Computed values

| crystal | system | theory | remark | energy gained by moving F from an interstitial site 5.1 Å into GaN to the bound site, EF at the conduction-band edge of GaN [eV] |
|---|---|---|---|---|
| interfacial N dangling bond backed by three Ga, with F added, in Al2O3/GaN(0001) | 1.3 Å into the GaN from interface 2, the N face, (000-1), of GaN against Al2O3 | HSE06 hybrid DFT | one site in one model; the site was built around H, so may be tight; a lower structure may be missing; the passivant doesn't stay bonded at the defect; the defect moves or rebonds away from this site; its depth differs with its charge; not checked against measurements | 1.83 |